## CrB-type niobium monoboride
RPBE results
electronic density of states near the Fermi level (within about 0.2 eV): 0.248 states/eV per atom
mean magnitude of the group velocity on the Fermi surface: 5.500 10⁵ m/s